Computed values

Q: What does HSE06-D3(BJ)//r2SCAN+rVV10 give for the ligand transfer F* + HI → I* + HF, which hands I to a top Al atom (originally bonded to 5 F) on α-AlF3(11-20) (1.39 nm² cell) (remark: not checked against measurements)?
A: The ΔE_ads before reaction (negative if bound) is -0.62 eV, the energy of the separated products relative to the separated reactants is 0.18 eV, the reaction energy to the adsorbed products, referenced to the separated reactants, excluding desorption is -0.74 eV and the energy change on desorption of the gaseous product is 0.91 eV.

Task: estimate the RPBE result for C diffusion along the coincidence interface of Rh(111) with Ti(0001) (matched at 16:13 surface cells, rotated by 13.9°, Ti strained by 1.6% and 1.6%) (remark: the same calculation in r2SCAN missed its lab check; an idealized interface; metastable, as the host can rebuild around the defect; the defect probably lies lower away from the interface).
Answer: E_seg relative to the most stable bulk Rh site (negative = bound) -0.44 eV

Q: What does HSE06 ΔSCF on r2SCAN+rVV10 geometries give for a C atom (bonded to 2 H, O and C) of intact adsorbed EtOH on pristine wurtzite ZnO(10-10) (coverage = 0.75/nm2)?
A: The C 1s core-level binding energy (CLBE, from the surface's pre-adsorption vacuum level, aligned to one measured peak) is 292.11 eV.

Q: What does DFT-HSE06 give for Al_Si–Hf_Si in β-Si3N4 (charge 0, spin 1/2, about Cs symmetry, nucleus: N with 1 Si at 1.72 Å, 1 Al at 1.86 Å and 1 Hf at 2.02 Å, with the most spin)?
A: The smallest-magnitude principal value of the ¹⁴N hyperfine tensor is -13.1 MHz, the ¹⁴N principal hyperfine coupling constant (middle by magnitude) is -13.6 MHz, the principal ¹⁴N hyperfine coupling constant of largest magnitude is 86.7 MHz and the core-polarization correction to the ¹⁴N Fermi-contact hyperfine coupling is -33.1 MHz.